Simulation summary

compound; symmetry; method; Hill shear modulus [GPa]; polycrystalline Young's modulus (Hill) [GPa]; mixing energy relative to Mo and W in the Im-3m structure [meV/atom]; VRH Poisson's ratio; polycrystalline P-wave velocity [km/s]; transverse acoustic velocity vT in polycrystalline form [km/s]
MoW3; Fm-3m; EAM (force field); 147.3; 378.4; 9.308; 0.284; 5.373; 2.952